Calculated properties

Compound & Space group & System & Theory & Remark & Result \\
\hline
MgCdZnHgTe4 & Pmm2 & -1% uniaxial strain along [010] & r²SCAN & - & hole effective mass (harmonic mean over directions) 0.242 m_0; energy difference ΔE with respect to the unstrained lattice 0.506 meV per atom; σ (uniaxial, tension positive) -0.458 GPa \\
C16H11ClO & P1 & - & r2SCAN+D3(BJ)-ATM & - & hole effective mass (harmonic mean over directions) 2.724 m_0 \\
Cd2 Pb3 S5 & I4/mmm & (100) plane strained biaxially by -0.75% & GGA-PBEsol & - & hole effective mass (harmonic mean over directions) 0.215 m_0; energy difference ΔE with respect to the unstrained lattice 0.967 meV per atom; average in-plane stress (tensile positive) -0.887 GPa \\
O8 Pb1 Se2 Tl2 & R-3m & - & LDA & doubtful & hole effective mass (harmonic mean over directions) 2.329 m_0 \\
α-tungsten hexachloride & - & applied [1-100]–[11-20] shear of +4.5% & mTASK & doubtful & hole effective mass (harmonic mean over directions) 3.970 m_0 \\
Ag1 Ba1 Cu1 Se2 & Cmme & - & LDA & - & hole effective mass (harmonic mean over directions) 0.502 m_0 \\
CTe2 (carbon ditelluride) & Pbcn & pressure: 0.5 GPa & MS1 & - & hole effective mass (harmonic mean over directions) 0.325 m_0 \\
Au3 P1 S2 Te2 & Pc & - & MS-B86bl & - & hole effective mass (harmonic mean over directions) 0.756 m_0 \\
wolframite-type gallium tantalate & P2/c & (001) plane strained biaxially by +2% & GGA-PBEsol & doubtful & hole effective mass (harmonic mean over directions) 1.845 m_0 \\
ordered Cs0.5K0.5GeH3 & Pm & - & r2SCAN+rVV10 & - & hole effective mass (harmonic mean over directions) 1.111 m_0 \\
Ca1 Pb1 Sr1 & Pnma & applied [010]–[001] shear of +2.4% & LDA & doubtful: the gap is so narrow that the bands may be inverted & hole effective mass (harmonic mean over directions) 0.208 m_0 \\
KAlO2 (potassium aluminate) & Pbca & (001) plane strained biaxially by +0.8% & HSE06 & doubtful & hole effective mass (harmonic mean over directions) 4.118 m_0 \\
Bi1 O2 Se1 Y1 & Cmcm & - & GGA-PBEsol & - & hole effective mass (harmonic mean over directions) 0.574 m_0 \\
Cs1 P1 Zn1 & P-6m2 & under uniaxial strain of -2.4% in the [1-100] direction & GGA-PBEsol & - & hole effective mass (harmonic mean over directions) 0.257 m_0; energy difference ΔE with respect to the unstrained lattice 4.645 meV per atom; σ (uniaxial, tension positive) -2.213 GPa \\
LiAlS2 & R-3m & - & HSE06 & doubtful & hole effective mass (harmonic mean over directions) 0.727 m_0 \\
C2 N4 O4 Se3 & C2/c & - & r2SCAN+D3(BJ) & doubtful & hole effective mass (harmonic mean over directions) 3.992 m_0 \\
ordered AlAs0.75Sb0.25 & R3m & - & r2SCAN+rVV10 & - & hole effective mass (harmonic mean over directions) 0.275 m_0 \\
Mg6 Se1 Te5 & C2/m & -3.6% axial strain along [010] at fixed cross-section & r²SCAN & - & hole effective mass (harmonic mean over directions) 0.354 m_0; energy difference ΔE with respect to the unstrained lattice 11.11 meV per atom; σ (uniaxial, tension positive) -4.073 GPa \\
C32H22O2 & P21/c & pressure: 2 GPa & TASK & - & hole effective mass (harmonic mean over directions) 0.750 m_0 \\
ordered MoSe0.75Te1.25 & Cm & - & r2SCAN+rVV10 & - & hole effective mass (harmonic mean over directions) 1.508 m_0 \\
C7H5P & Pc & - & HSE06+D3 & doubtful & hole effective mass (harmonic mean over directions) 2.768 m_0 \\
S2 Se4 W3 & P3m1 & under uniaxial strain of +0.5% in the [11-20] direction & HSE06+D3 & doubtful & hole effective mass (harmonic mean over directions) 0.809 m_0 \\
Li3 Pd2 Pt1 Sc3 Si3 & Imm2 & - & AM05 & doubtful & hole effective mass (harmonic mean over directions) 0.355 m_0 \\
ordered Sn0.25Si0.75O2 & Immm & under uniaxial strain of -2.25% in the [100] direction & GGA-PBEsol & - & hole effective mass (harmonic mean over directions) 1.358 m_0; energy difference ΔE with respect to the unstrained lattice 7.607 meV per atom; σ (uniaxial, tension positive) -12.07 GPa \\